{"formula": "an O vacancy in amorphous InGaZnO4 of low density (5.53 g/cm³)", "xc": "HISS + transition-state theory with r2SCAN prefactors", "remark": "a learned potential made the glass; not checked against measurements", "σ(E_a) of the defect diffusivity across samples, q = +2, T = 100–400 °C [eV]": 0.17}